Relaxed structures from a DFT study of one V atom on free-standing monolayer 1H-MoSe2 with a vacancy of one Mo and all its six Se neighbours

They can include metastable forms and reference structures, such as a clean host or a free molecule. Learned potentials proposed many of the starting structures, and made any amorphous part.

A slab (Mo26Se48V, net moment 3 μB), relaxed in r2SCAN+rVV10:
75
Lattice="14.8664 8.5831 0 -14.8664 8.5831 0 0 0 17" pbc="T T F"
Se -1.889 1.089 6.687
Se 1.877 1.087 6.687
Se -0.005 15.025 6.684
Se -1.632 4.516 7.008
Se 1.622 4.515 7.008
Se -4.958 4.706 6.998
Se 4.948 4.706 6.998
Se -8.327 4.811 6.964
Se 8.318 4.81 6.964
Se -3.299 7.57 6.991
Se -0.005 7.559 6.97
Se 3.289 7.569 6.991
Se -10.149 7.74 7.002
Se -6.667 7.663 6.986
Se 6.657 7.663 6.986
Se 10.139 7.739 7.001
Se -8.314 10.529 6.999
Se -4.907 10.521 6.979
Se -1.599 10.534 7.003
Se 1.589 10.535 7.004
Se 4.898 10.52 6.979
Se 8.305 10.529 6.998
Se -3.09 13.499 7.015
Se 3.08 13.499 7.015
V -0.006 0.018 7.931
Mo -1.237 2.613 8.619
Mo 1.227 2.612 8.619
Mo -3.311 5.622 8.635
Mo -0.005 5.622 8.608
Mo 3.302 5.621 8.635
Mo -6.638 5.727 8.618
Mo 6.629 5.727 8.618
Mo -10.004 5.781 8.6
Mo 9.995 5.78 8.6
Mo -11.995 8.342 8.617
Mo 11.984 8.343 8.617
Mo -8.352 8.643 8.631
Mo -4.958 8.587 8.624
Mo -1.634 8.566 8.625
Mo 1.625 8.566 8.625
Mo 4.948 8.587 8.623
Mo 8.343 8.643 8.63
Mo -6.585 11.473 8.617
Mo -3.233 11.481 8.638
Mo 3.225 11.481 8.637
Mo 6.576 11.473 8.617
Mo -1.632 14.811 8.63
Mo 1.622 14.811 8.63
Mo -4.934 2.848 8.691
Mo 4.925 2.848 8.692
Mo -0.006 11.483 8.712
Se 2.987 1.728 10.18
Se 11.869 10.311 10.181
Se -0.005 13.743 10.22
Se -1.595 4.577 10.266
Se 1.586 4.576 10.266
Se -4.973 4.746 10.3
Se 4.964 4.747 10.3
Se -8.33 4.813 10.256
Se 8.32 4.813 10.257
Se -3.299 7.578 10.265
Se -0.005 7.554 10.266
Se 3.289 7.578 10.265
Se -10.111 7.673 10.264
Se -6.664 7.654 10.262
Se 6.654 7.654 10.262
Se 10.101 7.673 10.264
Se -8.274 10.518 10.296
Se -4.924 10.518 10.272
Se -1.637 10.499 10.316
Se 1.627 10.5 10.315
Se 4.915 10.518 10.272
Se 8.265 10.518 10.296
Se -3.174 13.496 10.253
Se 3.165 13.495 10.253

A slab (Mo26Se48V, net moment 3 μB), relaxed in r2SCAN+rVV10:
75
Lattice="14.8664 8.5831 0 -14.8664 8.5831 0 0 0 17" pbc="T T F"
Se 3.415 13.392 6.725
Se -1.59 4.845 6.765
Se 1.579 4.774 6.816
Se 4.904 4.789 6.8
Se 8.198 4.771 6.832
Se -10.063 7.634 6.846
Se 10.022 7.627 6.781
Se 3.29 7.696 6.845
Se -0.003 7.771 6.842
Se -8.306 10.496 6.803
Se 4.996 10.522 6.837
Se -3.382 13.39 6.779
Se -4.88 4.724 6.907
Se -8.187 4.776 6.851
Se -6.65 7.655 6.865
Se -3.298 7.682 6.876
Se 6.662 7.676 6.85
Se -4.974 10.518 6.852
Se 8.387 10.523 6.886
Se -1.621 10.673 6.876
Se 1.605 10.677 6.86
Se -0.028 13.998 6.913
Se -1.184 0.736 7.207
Se 2.968 1.75 7.285
Mo 4.911 2.872 8.384
Mo -1.189 3.104 8.388
Mo 11.786 8.052 8.393
Mo -9.854 5.712 8.503
Mo -6.568 5.742 8.518
Mo -3.259 5.745 8.529
Mo 3.258 5.748 8.476
Mo 6.565 5.741 8.485
Mo 9.851 5.711 8.498
Mo 0 5.849 8.503
Mo -8.354 8.623 8.491
Mo -4.985 8.619 8.512
Mo 4.984 8.62 8.491
Mo 8.352 8.622 8.511
Mo -1.643 8.713 8.51
Mo 1.641 8.715 8.492
Mo -6.661 11.452 8.493
Mo -3.339 11.508 8.519
Mo 3.337 11.509 8.482
Mo 6.659 11.453 8.509
Mo -0.001 11.739 8.5
Mo -2.041 14.442 8.546
Mo 2.038 14.444 8.452
V -0.004 16.094 8.495
Mo -4.912 2.87 8.619
Mo 1.205 3.112 8.62
Mo -11.792 8.054 8.606
Se -2.969 1.749 9.713
Se 1.169 0.739 9.784
Se 4.878 4.724 10.097
Se 3.297 7.686 10.127
Se 6.648 7.656 10.138
Se -8.388 10.523 10.116
Se -1.607 10.677 10.141
Se 1.619 10.674 10.125
Se 0.026 14 10.085
Se -8.201 4.772 10.17
Se -4.907 4.789 10.203
Se -1.578 4.77 10.188
Se 8.185 4.775 10.151
Se 1.592 4.854 10.245
Se -10.028 7.629 10.219
Se 10.06 7.633 10.156
Se -6.664 7.676 10.152
Se -3.291 7.694 10.158
Se 0.002 7.773 10.161
Se -4.998 10.521 10.164
Se 4.972 10.52 10.15
Se 8.303 10.497 10.199
Se 3.378 13.392 10.22
Se -3.417 13.392 10.275

A slab (Mo26Se48), relaxed in r2SCAN+rVV10:
74
Lattice="14.8664 8.5831 0 -14.8664 8.5831 0 0 0 17" pbc="T T F"
Se 1.631 4.748 6.784
Se 4.975 4.797 6.81
Se -10.063 7.647 6.814
Se 10.034 7.648 6.839
Se -8.264 10.51 6.809
Se -3.259 13.433 6.824
Se 3.333 13.45 6.822
Se -4.862 4.74 6.886
Se -1.537 4.701 6.85
Se -8.214 4.8 6.88
Se 8.284 4.793 6.861
Se -3.254 7.629 6.887
Se -6.619 7.65 6.877
Se 0.028 7.674 6.876
Se 3.328 7.671 6.869
Se 6.673 7.678 6.866
Se -4.915 10.514 6.863
Se 5 10.547 6.87
Se 8.383 10.521 6.89
Se -1.588 10.59 6.881
Se 1.656 10.602 6.875
Se 0.028 13.744 6.915
Se -2.962 1.746 6.962
Se 3.118 1.81 7.065
Mo 4.952 2.895 8.405
Mo -4.796 2.841 8.534
Mo -1.225 2.923 8.527
Mo 1.366 3.009 8.48
Mo -6.553 5.731 8.528
Mo -3.207 5.684 8.533
Mo 0.055 5.735 8.533
Mo 3.314 5.7 8.485
Mo 6.621 5.75 8.506
Mo -9.9 5.778 8.528
Mo 9.956 5.754 8.517
Mo -11.79 8.225 8.479
Mo 11.693 8.316 8.527
Mo -8.348 8.63 8.486
Mo -4.937 8.604 8.519
Mo -1.61 8.644 8.528
Mo 5.003 8.627 8.516
Mo 8.359 8.601 8.525
Mo 1.674 8.652 8.519
Mo -6.6 11.452 8.503
Mo -3.268 11.511 8.517
Mo 3.33 11.522 8.515
Mo 6.675 11.472 8.53
Mo 0.035 11.625 8.515
Mo -1.835 14.527 8.508
Mo 1.905 14.582 8.483
Se 0.494 0.675 8.604
Se -2.968 1.756 10.102
Se 4.942 4.732 10.127
Se 3.334 7.639 10.144
Se -6.646 7.677 10.146
Se -8.337 10.524 10.12
Se 0.037 13.773 10.095
Se -4.867 4.746 10.179
Se -1.526 4.7 10.216
Se 1.685 4.688 10.211
Se -8.217 4.807 10.18
Se 8.273 4.783 10.155
Se -3.261 7.638 10.168
Se 10.03 7.64 10.209
Se -10.103 7.732 10.179
Se 0.041 7.679 10.18
Se 6.662 7.66 10.165
Se -4.931 10.522 10.164
Se 4.989 10.542 10.173
Se 8.378 10.513 10.17
Se -1.587 10.603 10.161
Se 1.658 10.605 10.16
Se -3.253 13.438 10.203
Se 3.303 13.472 10.192
